Simulation summary

We ran optB88-vdW//rev-vdW-DF2 on *MoCl3 → *MoCl2 + *Cl on t-MoSi2(112) (tetragonal phase, Si-terminated) (remark: the same calculation in rev-vdW-DF2 missed its lab check) and found that its energy barrier for the surface reaction from the adsorbed initial state is 0.21 eV.
We ran r2SCAN on an excess oxygen atom in a-W36Si14N50 (avg. over cells, w/o ZPE) (remark: not checked against measurements; a learned potential made the glass) and found that its solution energy Es per dissolved atom at the energetically preferred site, from O2 gas (spin S = 1) is -4.23 eV.
When W substituting for Ti at the (113) twin boundary in C54 TiSi2 (substituting for Ti 0.5 Å from the boundary plane, one solute atom per 0.72 nm², with a the shortest axis and c the longest) is calculated with r2SCAN (remark: not checked against measurements), the solute segregation energy, referenced to a substitutional site in bulk TiSi2 (negative values favour segregation) is 0.41 eV.
When the F-43m phase of SiGe with C-for-Si substitution at 6.25% of the Si positions (doping level 1.5×10²¹ cm⁻³) (periodically doped ordered alloy, neutral impurities, r2SCAN cell parameters from before doping, excluding SOC) is calculated with LAK on r2SCAN geometries (remark: not checked against measurements), the position of the L conduction-band minimum relative to Ec before doping is 0.451 eV.
We ran r2SCAN+rVV10//rev-vdW-DF2 on the splitting of surface-bound MoO(NH2)Cl2 into surface-bound MoO(NH2)Cl and one chlorine adatom on the (001) face of beta-Mo2N terminated by molybdenum and nitrogen (remark: the same calculation in rev-vdW-DF2 missed its lab check; the program warned about an electronic state) and found that its energy barrier for the surface reaction from the adsorbed initial state is 0.57 eV.
We ran transition-state theory on r2SCAN+rVV10 on MoCl5 adsorbed on a full inhibitor layer of trimethoxy(phenyl)silane (bound by SiPh(OMe)3 → SiC9H13O3* + ½ H2; 1.3 per nm²) on clean tungsten (110) surface (1.48 nm² supercell, gas pressure 10 Pa) (remark: not checked against measurements; with estimated vibrations) and found that its log10 of the equilibrium fractional coverage by the intact molecule at 400 °C, ignoring reactions is 0.0.
We ran LDA on the layered Ruddlesden-Popper perovskite Sr3Ti2O7 ((001) film clamped to the lattice of SrMoO3, space group Cmc21, the ideal Ruddlesden-Popper cell's axes a ≤ b) (remark: not checked against measurements; functionals give different space groups) and found that its a-axis length is 3.919 Å, its b-axis length is 3.919 Å, its lattice constant c is 19.784 Å, its V/Z is 151.93 Å3 and its mean interoctahedral B–X–B bond angle is 175.0 deg.
When F-substituted beta-Ga2O3 (C2/m, O-site fraction 1.11%, dopant concentration 6.3×10²⁰ cm⁻³) (r2SCAN cell dimensions of the dopant-free crystal, periodic neutral dopants, site 3-fold coordinated by Ga (1 of these tetrahedral), local point group m, spin-orbit effects excluded) is calculated with r2SCAN (remark: not checked against measurements; another form is close in energy, and other methods may prefer it), the electron–dopant coupling strength (RMS matrix element × cell volume, Δk = 0.56 Å⁻¹, 0.92 eV from the CB edge) is 54 eV Å³.